When Cs3KAg2As2 in Pm is calculated with HSE06 hybrid DFT, the calculated direct gap Eg,dir is 1.525 eV, the reciprocal of the direction-averaged inverse hole effective mass is 1.717 m0, the polycrystalline shear modulus in the Voigt-Reuss-Hill approximation is 6.61 GPa, the Hill Young's modulus EH is 17.54 GPa, the Poisson's ratio from the Hill-averaged bulk and shear moduli is 0.327 and the longitudinal sound velocity vl (polycrystalline) is 2.363 km/s.

When CuP2WSe6 in C2 is calculated with DFT-LDA (remark: doubtful: a missing or small moment may come from starting with too little spin, or none), the D(E) averaged from about 0.2 eV below to about 0.2 eV above EF is 0.587 states/eV per atom.